Calculated properties

magnesium cadmium zinc telluride (MgCdZn2Te4) (#6), -2.25% biaxial strain parallel to (001), zero out-of-plane strain; PBE; me*: 0.10 m_0
indium gallium aluminum antimonide (In2GaAlSb4) (#25); PET-MAD-S 1.6 (machine-learned potential); Debye temperature derived from elastic moduli: 219.4 K
Sb2Se3 (#62), (100) in-plane biaxial strain of +1.5%; PBE+D3(BJ); cell parameter a: 11.53 Å; b-axis length: 4.049 Å; c: 11.48 Å; density ρ: 5.955 g cm⁻³; mean nearest-neighbour distance: 2.688 Å; shortest Se–neighbor distance in the first coordination shell: 2.634 Å [experimental value: Sb2Se3 (Pnma): a = 11.68 Å (300 K, on the paper's own axes); unstrained Sb2Se3 (orthorhombic, Pnma): density = 5.8 g/cm³]
yttrium indium gallium nitride (Y6InGaN8) (#12); PBE; E_f: -1.22 eV per atom
4H-ZnS, +1.6% biaxial strain parallel to (0001), zero out-of-plane strain; revPBE; calculated minimum direct band gap: 2.008 eV [experimental value: unstrained ZnS (4H, P63mc): band gap = 3.85 eV]
rutile TiO2; PBEsol (remark: doubtful); me*: 0.83 m_0 [experimental value: TiO2 (anatase, I41/amd): electron mass = 1 m_e (smallest effective mass, slightly oxygen-deficient)]
tantalum niobium oxide (TaNbO5) (#6), -1.5% strain applied along the [100] axis; PBE0; calculated band gap: 3.76 eV
CaCO3 (#62), +2.4% biaxial strain parallel to (001), zero out-of-plane strain; PBE; E(ε) − E(0): 6.509 meV/atom; average in-plane stress (tensile positive): 3.617 GPa
mercury sulfide (HgS) (#63); LDA (VWN); average DOS within approximately ±0.2 eV of the Fermi level: 0.363 states/eV per atom; average electron speed at the Fermi level: 6.705 10⁵ m/s
tin magnesium hafnium oxide (SnMg3Hf4O12) (#204); MACE-MPA-0 (machine-learned potential); E_f: -3.11 eV per atom
TlSbTe2 (#166); PBE; E_f: -0.23 eV per atom
cadmium zinc oxide (CdZn3O4) (#8); PBEsol; atomic volume: 12.8 Å^3/atom
LuNbN2Br2, two-dimensional (2D) nanosheet; PBE (remark: doubtful: it includes the strain energy of another functional's geometry); E_f: -1.44 eV per atom
gallium aluminum antimonide (Ga2AlSb3) (#156); r2SCAN; directional harmonic mean hole mass ⟨1/mh*⟩⁻¹: 0.104 m_0
vanadium tantalum nitride (VTa2N3) (#187); SevenNet-0 (machine-learned potential); minimum optical phonon frequency ω_min at the Γ point (imaginary modes negative): 86.30 cm^-1
Fe (#139), uniaxial strain ∥ [100]: +1.6%, transverse dimensions constant; r2SCAN; average DOS within approximately ±0.4 eV of the Fermi level: 1.137 states/eV per atom; max. atomic spin moment ms: 2.550 μB; E(ε) − E(0): 3.566 meV/atom; axial stress under uniaxial loading (tensile positive): 6.688 GPa [experimental value: unstrained Fe (γ (fcc), Fm-3m): ordered moment = 0.7 μB (for Fe, approximate, metastable γ-Fe at low temperature)]